First-principles data

| Formula | Space group | Case | Theory | Remark | Result |
|---|---|---|---|---|---|
| Ti2Co3NiAl10 | Amm2 | -0.8% uniaxial deformation along [010] | EAM (force field) | doubtful: it relaxed to a cell whose proportions differ from the given one's by over 8% | volume 15.3 Å³ per atom |
| VMnFeMg | P-43m | - | PBEsol | doubtful | density of states within about 0.4 eV of the Fermi level 0.940 states/eV per atom; spin polarisation near the Fermi level -48.53 %; shear modulus (Hill average) 73.95 GPa; Young's modulus (Hill average) 185.4 GPa; highest zone-centre vibration of the computed cell 357.5 cm⁻¹; largest spin moment on one atom 1.589 μB |
| ZrTiTa2N4 | Pmm2 | - | PET-OMAD-S (machine-learned potential) | - | volume 10.5 Å³ per atom |
| RuCo2Ir2ZnGa2 | P4mm | - | r2SCAN | - | volume 13.1 Å³ per atom |
| lithium tetrachlorogallate | I-4 | pressure: 2 GPa | DD-RSH-CAM | - | calculated band gap 8.22 eV |
| C6H8B2O4 | P-1 | -1.2% biaxial strain in the (010) plane | evGW@r²SCAN | - | calculated smallest direct gap 6.600 eV |
| β-TeO2 | Pbca | -1.5% biaxial strain in the (001) plane | r²SCAN+D3(BJ) | - | hole mass (harmonic mean over directions) 0.852 m_e; energy relative to the unstrained cell 2.053 meV/atom; mean in-plane stress, positive in tension -1.274 GPa |
| MoVPt2S8 | P2 | at the lattice parameters of MoVPt2Se8 | HSE06 | doubtful | largest spin moment on one atom 1.703 μB |
| Zr4GeCdC2 | P-6m2 | - | HSE06 | doubtful: it includes the strain energy of another functional's geometry | formation energy -0.81 eV per atom |
| TaRuCu3Pt | Cm | 42% unlike-species pairs, Cm ordering | r²SCAN+SOC | - | calculated band gap 0.00 eV |
| FePS4 | C2/m | - | LDA | - | density of states within about 0.2 eV of the Fermi level 0.426 states/eV per atom; spin polarisation near the Fermi level -96.37 %; largest spin moment on one atom 0.962 μB |
| MgSnPAs | I2_12_12_1 | - | PET-OMat-S (machine-learned potential) | - | shear modulus (Hill average) 25.42 GPa; Young's modulus (Hill average) 64.97 GPa; Poisson's ratio (Hill average) 0.278; longitudinal speed of sound in a polycrystal 4.649 km/s; transverse speed of sound in a polycrystal 2.578 km/s; elastic Debye temperature 284.9 K |
| Sc3Zr3MnSb2 | P-62m | at 2 GPa | PBEsol+DMFT | - | calculated band gap 0.00 eV |
| TaTiMoPd | P4mm | - | LDA | doubtful: it includes the strain energy of another functional's geometry | formation energy -0.31 eV per atom |
| RuCu3Ga5 | I-4m2 | at the lattice parameters of RuCu3Al5 | PBEsol | - | density of states within about 0.2 eV of the Fermi level 0.461 states/eV per atom |
| Pb2YSbO6 | Fm-3m | at the lattice parameters of Ba2YSbO6 | GW (G₀W₀@r²SCAN) | - | onset of strong absorption (10 per μm) 3.808 eV; reflectance at 589 nm 17.96 %; refractive index at 589 nm 2.471; extinction coefficient at 589 nm 0.000; refractive index at 193 nm 2.019; extinction coefficient at 193 nm 1.813 |